DFT results

LDA gives HfSnSSe3 (space group P3m1) (at 4.5 GPa) a V/N of 21.1 Å³ per atom.
PW91 predicts that Cd₂ZnTe₃ (space group #119) (-2% biaxial strain in the (001) plane) has a theoretical energy gap of 0.66 eV.
PBEsol gives Zr₄VCr₂N₇ (space group #12) an average DOS within approximately ±0.4 eV of the Fermi level of 0.462 states/eV per atom, a spin polarisation of the electronic states near the Fermi level of 24.68 % and a largest on-site spin moment of 2.235 μ_B.
r2SCAN predicts that a sheet of SnPtSe₄ has an ionisation energy of 5.74 eV.
GFN1-xTB (tight binding) gives ordered In₀.₆Al₀.₄P (space group #44) a Hill-averaged shear modulus GH of 29.58 GPa, an E_VRH of 77.70 GPa, a νH of 0.313, an empirical Vickers hardness estimate of 4.467 GPa, an isotropic aggregate VP of 5.359 km s⁻¹ and a polycrystalline shear wave velocity of 2.794 km s⁻¹.
r2SCAN predicts that HfNb₂TiC₄ (space group #12) (-0.5% biaxial strain in the (100) plane) has a cell parameter a of 10.56 angstrom, a b-axis lattice constant of 3.155 angstrom, a lattice parameter c of 5.463 angstrom, a ρ of 8.528 g/cc, an average nearest-neighbor distance of 2.211 angstrom and a minimum first-shell distance around Ti of 2.218 angstrom.
PBE predicts that InCu₃O₂ (space group #51) (at 4 GPa) (remark: doubtful: it relaxed to a cell whose proportions differ from the given one's by over 8%) has a V/N of 15.2 Å³ per atom.
PBEsol gives Rb₄ZrSe₄ (space group #215) an electron effective mass of 0.43 m_e.
SevenNet-l3i5 (machine-learned potential) predicts that GeTiO₃ (space group #221) has a bulk modulus B0 of 200 GPa.
PBEsol predicts that α-sodium metaaluminate (-0.5% uniaxial strain along [1-100]) (remark: doubtful) has an orientationally averaged effective hole mass (harmonic average) of 1.049 m_e.
r2SCAN gives Fe₃Co₂Mn (space group #164) a magnetization M of 2.40 μ_B/atom.
AM05 predicts that In3Al2BP6 (space group Cm) has an orientationally averaged effective hole mass (harmonic average) of 0.311 m_e.
PBEsol predicts that AgSbNb2O7 (space group I-4m2) (at 2.5 GPa) has a V/N of 13.9 Å³ per atom.
PBEsol gives GaNbC₂ (space group #186) an E_f of 0.35 eV/atom.
r2SCAN predicts that lutetium orthotantalate (space group #31) has an E_f of -3.34 eV/atom.
r2SCAN predicts that Nb₃Ga (space group #221) has an E_f of -0.18 eV/atom.